formula, symmetry, theory, reflectivity (450 nm) [%], reflectivity (550 nm) [%], reflectivity (633 nm) [%], reflectivity (650 nm) [%]
orthorhombic Hf3Zr2In3, "Pmmm, no. 47", r2SCAN, 46, 50, 54, 55
orthorhombic Mg6Zn5Al, "Cmmm, no. 65", r2SCAN, 83, 76, 79, 81
monoclinic Sc2HfP3, "C2/m, no. 12", r2SCAN, 41, 36, 33, 33
HfNbMo, Imma, r2SCAN, 63, 65, 62, 62